Computed values

When C8H10O4 (P-1) is calculated with r²SCAN+rVV10, the nearest neighbours (C–H) is 1.09 Å and the nearest neighbours (C–O) is 1.22 Å. When C10H10N12NiO2 (P21/c) is calculated with r²SCAN+rVV10, the hole mass (along b) is 5.6 m_e and the hole mass (at 20° from a) is 10 m_e. When GaGeAt (Cmcm) is calculated with r²SCAN+rVV10, the energy above hull is 0.0 meV/atom, the density is 6.27 g/cm³ and the formation energy with spin-orbit coupling is -0.134 eV/atom. When Ca2YPtO6 (P2_1/c) is calculated with r²SCAN, the calculated whole band gap of the insulating spin is 2.82 eV. When Rb2Pu3Se6 (C2/m) is calculated with r²SCAN+rVV10, the calculated whole band gap of the insulating spin is 3.00 eV. We ran r²SCAN on Zr6Sn2O (P4/mnc) and found that its volume is 20 Å³/atom. When Pd5Ag2Zn (I4/mmm) is calculated with r²SCAN, the mean Bader charge (Pd) is -0.15 e, the mean Bader charge (Ag) is 0.10 e and the mean Bader charge (Zn) is 0.54 e. When CsAsP2O8 (R-3) is calculated with r²SCAN, the mean electron effective mass is 1.60 m_e.